DFT results

- unsupported 6-cation-layer slab model of the brookite TiO₂ (100) surface, indexed on a 9.2 × 5.4 × 5.1 Å cell, with 1 × (O replaced by NH) on each face per 28 Å² cell: PBEsol on r²SCAN+rVV10 geometries (remark: not checked against measurements; these methods wrongly put other TiO2 phases below rutile) energy relative to the bulk rutile (P42/mnm) phase and free NH3 and H2O at 0 K 433.8 meV per cation, ΔE_bulk of the parent crystal vs. rutile (P42/mnm) -41.9 meV per cation